4-atom Ir nanocluster on ML h-BN (unreacted adsorbed state) was studied in PBEsol (remark: the same calculation in r2SCAN+rVV10 missed its lab check; the flat form may be barely stable, or a saddle; the flat form isn't level), where its energy of the heaped or upright form less the flat-lying form equals -1.20 eV.
Within HSE06-D3//r2SCAN+rVV10, MoCl5 on am-HfO2 with a surface OH concentration of 6.7×10¹⁴ cm⁻² (molecular adsorption, coverage 0.84 nm⁻²) (remark: not checked against measurements; one small patch, and a learned potential made the glass; a bond of the surface opens) is found to have an adsorption energy (negative if bound) of -3.06 eV.
Within ωB97M-V/C-PCM//B3LYP-D4, hydrolysis of the Ge–O bond of GeF3-OSiH3 (a cluster model of SiGe oxide) in aqueous solution (associative mechanism, in pure water, 3 extra water molecules treated explicitly) (remark: this method missed its lab check) is found to have a Gibbs energy of the fourth transition state relative to the separated reactants (Ge-O breaks, 25 °C) of -1.9 kJ/mol and a Gibbs energy of the product complex relative to the separated reactants (25 °C) of -12.3 kJ/mol.
the gas-phase dissociation InCl3(OMe2) → InCl3 + Me2O was studied in r2SCAN-D4//ωB97X-D3(BJ) (remark: not checked against measurements), where its bond dissociation energy at 0 K equals 1.03 eV.
La2Rh3Si5 (Ibam) (r²SCAN meta-GGA geometry, axes labelled b, a, c from longest to shortest) was studied in r2SCAN, where its mean Fermi velocity equals 3.37 ×10⁵ m/s.
Within PBE0-D3(BJ)/SMD//B3LYP-D4, Ge-Si bond oxidation in SiGe (modeled as a GeH3-SiH3 cluster) by peracetic acid (PAA) in aqueous solution (3 extra explicit waters, c(etchant) = 1 mol/L, oxidation in one step) (remark: this method missed its lab check; ωB97M-V's barriers for Ge and SiGe are far above those from measured etch rates) is found to have a Gibbs energy barrier at 25 °C (largest rise from the reactants or any minimum reached first) of 100.3 kJ/mol and a log10 of the Eyring rate per bond in s⁻¹ (25 °C, 1 mol/L of etchant) of -4.8.
Within PBEsol, the band of the symmetric Si-O stretch of O bonded to C and Si (mixed with the skeletal bend at Si bonded to C and three O; one mode per cell) at the reacting site after the step O-H* + SiPh(OMe)3 → O-SiPh(OMe)2* + MeOH on amorphous SiO2 with 4.1 OH per nm² (1.5 nm² cell) (remark: not checked against measurements; one small patch, and a learned potential made the glass; the product may have lower forms) is found to have an infrared intensity (per cell, field normal to the surface) of 0.0 km/mol.
gaseous HCN (name: hydrogen cyanide) was studied in r2SCAN-D4//ωB97X-D3(BJ), where its adiabatic ionization energy equals 13.37 eV.
The reaction Br* + H* → HBr(g) (recombinative desorption) at the two atoms of one dimer (Si-Br and Si-H) on otherwise Cl-covered Si(001)-2×1 (2.36 nm² cell) was studied in rev-vdW-DF2//r2SCAN+rVV10 (remark: r2SCAN+rVV10 missed its lab check on barriers; the saddle may be that of another motion), where its activation barrier equals 2.32 eV, its reverse barrier (from the adsorbed products) equals 0.15 eV and its overall barrier (largest rise from any state to a later one, desorption included) equals 2.87 eV.
a polar o-phase (Pca21) ZrO2 (011) film with 8 layers of metal ions and vacuum on both sides (polarization along c, per 38 Å² cell: 2 H2O on each side, 1 H⁺ removed from the positive side and added to the negative side) was studied in r2SCAN on r2SCAN+rVV10 geometries (remark: not checked against measurements), where its surface energy (mean of both faces, relative to the crystal and free H2O at 0 K) equals 0.26 J/m², its energy relative to the bulk monoclinic (P21/c) phase and free H2O at 0 K equals 125.9 meV per cation and its energy of the crystal that it was cut from relative to the bulk monoclinic (P21/c) phase equals 50.0 meV per cation.
BaIn (Cmcm) (r²SCAN meta-GGA geometry, axes labelled b, a, c from longest to shortest) was studied in HSE06, where its ballistic conductance per area (across the (111) plane) equals 0.127 ×10¹⁵ S/m².
Mg_Ta in a-TaC (averaged over the different sites) was studied in r2SCAN (remark: not checked against measurements; a learned potential made the glass; some hops differ from the host atom's; some hops don't start from their lowest state; sites were chosen for an easy hop of the host's atom), where its binding energy to a neighbouring Ta vacancy (positive if they attract) equals 0.22 eV.